the first transition state in the aqueous cleavage of the Si-O bond of Si(OH)2F-OSi(OH)3 (a cluster model of SiO2) by water (helped by H2SO4), 3 further explicit waters, etchant at 1 mol/L, its parts already together, associative path; at this point: Si-O forms | ωB97M-V/SMD//B3LYP-D4 | Wiberg bond order between the central Si and the leaving O: 0.71 | IAO net charge q(Si) of the central atom: 1.98 e | leaving O atom charge (IAO): -1.02 e | Wiberg bond index of the forming Si–O bond: 0.20
first intermediate in the aqueous cleavage of the Si-O bond of SiF3-OSO2OH (a cluster model of SiO2 in sulfuric acid) by OH⁻, 3 further explicit waters, etchant at 1 mol/L, associative path; at this point: adduct | ωB97M-V/SMD//B3LYP-D4 | Wiberg bond order between the central Si and the leaving O: 0.64 | IAO net charge q(Si) of the central atom: 2.04 e | leaving O atom charge (IAO): -0.96 e
second transition state for Si–O bond cleavage in Si(OH)3-OSiH3 (SiO2 cluster model) by HF in aqueous solution, 6 further explicit waters, etchant at 1 mol/L, associative path; at this point: H transfer | ωB97M-V/SMD//B3LYP-D4 | Wiberg bond order between the central Si and the leaving O: 0.41 | IAO net charge q(Si) of the central atom: 1.91 e | leaving O atom charge (IAO): -0.90 e
fourth intermediate in the aqueous cleavage of the Si-O bond of Si(NH2)2(OH)-OSiH3 (a cluster model of silicon oxynitride) by water (helped by H3PO4), 3 further explicit waters, etchant at 1 mol/L, associative path; at this point: adduct | ωB97M-V/SMD//B3LYP-D4 | Wiberg bond order between the central Si and the leaving O: 0.54 | IAO net charge q(Si) of the central atom: 1.79 e | leaving O atom charge (IAO): -1.01 e
intermediate in the aqueous cleavage of the Si-O bond of SiH2(OSiH3)-OSiH3 (a cluster model of hydrogen silsesquioxane) by HF, 3 further explicit waters, etchant at 1 mol/L, associative path; at this point: adduct | ωB97M-V/SMD//B3LYP-D4 | Wiberg bond order between the central Si and the leaving O: 0.45 | IAO net charge q(Si) of the central atom: 1.38 e | leaving O atom charge (IAO): -0.97 e | Si–F Wiberg index for the newly created bond: 0.46
third transition state in the aqueous cleavage of the Si-O bond of SiF3-OSi(OH)F2 (a cluster model of SiO2) by water, 3 further explicit waters, in pure water, associative path; at this point: Si-O breaks and H transfer | ωB97M-V/SMD//B3LYP-D4 | Wiberg bond order between the central Si and the leaving O: 0.30 | IAO net charge q(Si) of the central atom: 2.04 e | leaving O atom charge (IAO): -0.90 e
Si-O scission intermediate (SiO2 model cluster: Si(OH)3-OSi(OH)3, etchant: HCl, solvent: water), 3 further explicit waters, etchant at 1 mol/L, its parts already together, associative path; at this point: adduct | ωB97M-V/SMD//B3LYP-D4 | Wiberg bond order between the central Si and the leaving O: 0.43 | IAO net charge q(Si) of the central atom: 1.79 e | leaving O atom charge (IAO): -0.87 e | Si–Cl Wiberg index for the newly created bond: 0.53
first transition state in the aqueous cleavage of the Si-O bond of SiF2-O in the ring SiF2O(SiH2O)2 (a cluster model of strained SiO2) by HF2⁻, 3 further explicit waters, etchant at 1 mol/L, associative path; at this point: Si-F forms | ωB97M-V/SMD//B3LYP-D4 | Wiberg bond order between the central Si and the leaving O: 0.73 | IAO net charge q(Si) of the central atom: 2.02 e | leaving O atom charge (IAO): -1.02 e | Wiberg bond index of the forming Si–F bond: 0.17
second intermediate in the aqueous cleavage of the Si-O bond of Si(NHSiH3)(OSiH3)(OH)-OSiH3 (a cluster model of silicon oxynitride) by H3PO4, 3 further explicit waters, etchant at 1 mol/L, associative path; at this point: adduct | ωB97M-V/SMD//B3LYP-D4 | Wiberg bond order between the central Si and the leaving O: 0.39 | IAO net charge q(Si) of the central atom: 1.86 e | leaving O atom charge (IAO): -0.84 e
second transition state in the aqueous cleavage of the Si-O bond of Si(CH3)2(OH)-OSiH3 (a cluster model of a low-k organosilicate) by HF2⁻, 3 further explicit waters, etchant at 1 mol/L, associative path; at this point: Si-O breaks and H transfer | ωB97M-V/SMD//B3LYP-D4 | Wiberg bond order between the central Si and the leaving O: 0.30 | IAO net charge q(Si) of the central atom: 1.71 e | leaving O atom charge (IAO): -0.94 e
second intermediate in the aqueous cleavage of the Si-O bond of SiF3-OSi(CH3)3 (a cluster model of a silylated oxide or low-k film) by HF, 3 further explicit waters, etchant at 1 mol/L, associative path; at this point: adduct | ωB97M-V/SMD//B3LYP-D4 | Wiberg bond order between the central Si and the leaving O: 0.41 | IAO net charge q(Si) of the central atom: 2.00 e | leaving O atom charge (IAO): -0.81 e
second transition state in the aqueous cleavage of the Si-O bond of Si(NH2)3-OSiH3 (a cluster model of silicon oxynitride) by acid hydrolysis with H3O⁺, 3 further explicit waters, etchant at 1 mol/L, associative path; at this point: 3 H transfers | ωB97M-V/SMD//B3LYP-D4 | Wiberg bond order between the central Si and the leaving O: 0.67 | IAO net charge q(Si) of the central atom: 1.77 e | leaving O atom charge (IAO): -1.02 e
the second transition state in the aqueous cleavage of the Si-O bond of Si(OH)3-OAl(OH)3⁻ (a cluster model of a silicate of Al) by H3PO4, 3 further explicit waters, etchant at 1 mol/L, associative path; at this point: H transfer | ωB97M-V/SMD//B3LYP-D4 | Wiberg bond order between the central Si and the leaving O: 0.61 | IAO net charge q(Si) of the central atom: 1.87 e | leaving O atom charge (IAO): -0.97 e
first intermediate in the aqueous cleavage of the Si-O bond of Si(OH)3-OGa(OH)2(H2O) (a cluster model of a silicate of Ga) by water (helped by H3PO4), 3 further explicit waters, etchant at 1 mol/L, associative path; at this point: adduct | ωB97M-V/SMD//B3LYP-D4 | Wiberg bond order between the central Si and the leaving O: 0.72 | IAO net charge q(Si) of the central atom: 1.88 e | leaving O atom charge (IAO): -0.99 e
the intermediate in the aqueous cleavage of the Si-O bond of Si(OH)2-O in the ring Si(OH)2O(Si(OH)2O) (a cluster model of strained SiO2) by F⁻, 3 further explicit waters, etchant at 1 mol/L, associative path; at this point: adduct | ωB97M-V/SMD//B3LYP-D4 | Wiberg bond order between the central Si and the leaving O: 0.44 | IAO net charge q(Si) of the central atom: 1.91 e | leaving O atom charge (IAO): -1.07 e | Si–F Wiberg index for the newly created bond: 0.51
second transition state in the aqueous cleavage of the Si-O bond of Si(OH)3-OSiH3 (a cluster model of SiO2) by acid hydrolysis with H3O⁺, 3 further explicit waters, etchant at 1 mol/L, associative path; at this point: Si-O breaks and H transfer | ωB97M-V/SMD//B3LYP-D4 | Wiberg bond order between the central Si and the leaving O: 0.36 | IAO net charge q(Si) of the central atom: 1.90 e | leaving O atom charge (IAO): -0.84 e